{"formula": "short-circuited W(110)/Pca2_1-Hf0.5Zr0.5O2(001)/W(110) heterostructure", "case": "8 cation planes thick, ordered alloy, bcc W strained to fit the film, abrupt single-domain model, polarization counted from cubic fluorite, polarized from bottom to top, with one added H atom in the bottom electrode, one per 79 Å², neutral cell", "xc": "RPBE on r²SCAN+rVV10 geometries", "remark": "not checked against measurements", "formation energy of the added H (relative to H2 at 0 K, uncorrected) [eV]": 0.82}